Computed values

Au3 Cu1 In1 Pd5 (space group C2/m, no. 12), (403̄) face | r2SCAN meta-GGA | work function: 5.01 eV
O12 Sc2 Si3 Sr3 (space group Ia3̄d, no. 230) | HSE06 hybrid DFT | calculated band gap: 5.52 eV
Cu8 Mo3 O20 S1 (space group Pm, no. 6) | HSE06 hybrid DFT | magnetisation: 0.00 T
Ba8 Hf1 Lu3 O24 Ta4 (space group Pm3̄m, no. 221) | r2SCAN meta-GGA | shear modulus: 96 GPa | Young's modulus: 240 GPa
Li1 O2 Ta1 (space group P6₃/mmc, no. 194) | r2SCAN meta-GGA | density: 9.42 g/cm³ | energy above competing phases: 56 meV/atom | cohesive energy: 6.33 eV/atom
CuTaO3 (space group C2/m), (001) surface, on: cation | r2SCAN meta-GGA | adsorption energy of H2O on a metal or metalloid ion: -1.30 eV | adsorption energy of NH3 on a metal or metalloid ion: -1.70 eV | adsorption energy of H2O on a metal or metalloid ion less that of NH3: 0.40 eV
SrCrO3 (space group P4/mmm) | r2SCAN+U | volume: 11.1 Å³ per atom
Al4 Cu3 Ga7 H12 N4 Se16 Te2 (space group C2, no. 5) | rev-vdW-DF2 | volume: 18.8 Å³ per atom
Nb1 Ni6 Zr1 (space group P6̄m2, no. 187) | derived from VASP (r2SCAN), and from the RPA on the lowest face (on RPBE's orbitals, with r2SCAN's relaxation) | ratio of shear modulus times atomic spacing to surface energy by the RPA: 8.3
Co1 Fe1 Si4 Tc2 Th2 (space group Ibam, no. 72) | r2SCAN meta-GGA | volume: 16.9 Å³ per atom
CsCa3Nb4O13 (space group Pmc21) | r2SCAN meta-GGA | mean surface energy of the equilibrium shape: 0.55 J/m² | share of the equilibrium shape on its main form of face: 66 % | flatness of the equilibrium shape: 3.62 | elongation of the equilibrium shape: 1.01 | sphericity of the equilibrium shape: 0.69 | formation energy of a 5 nm particle: -2.995 eV per atom
TlSbF6 (space group R-3) | r2SCAN+rVV10 | hole self-trapping energy: 0.98 eV | depth of the self-trapped hole's level: 2.54 eV